DFT results

- GaLiSTe (I2₁2₁2₁): r2SCAN mean atomic volume 24.5 Å^3/atom
- MgPt₂ScY (I-4m2), biaxially strained by +0.5% in the (001) plane: revTPSS calculated electronic band gap 0.00 eV
- GaGeLa (P6/mmm): HSE06 (remark: doubtful: it includes the strain energy of another functional's geometry) E_f -0.81 eV atom⁻¹
- MgMnNi4Au2N2 (I4/mmm): HISS (remark: not the ground state; doubtful) mean atomic volume 12.1 Å^3/atom
- Ge₂MgO₆Zn (R3): PBEsol (remark: doubtful) harmonic mean of the directional hole effective masses 2.174 m₀
- P₂V (C2/m): LDA mean density of states in a window of roughly ±0.2 eV centred on E_F 0.166 states/eV per atom
- RhCu2Al (F-43m): PBEsol calculated electronic band gap 0.00 eV
- AgYTe2 (R3m): PET-OMat-S (machine-learned potential) (remark: without LO-TO splitting) top zone-centre optical mode 206 cm^-1